{"compound": "Ba2 Cu1 F1 O2", "space_group": "R3̄m, no. 166", "method": "PET-OMAD-S (machine-learned potential)", "volume [Å³/atom]": 21}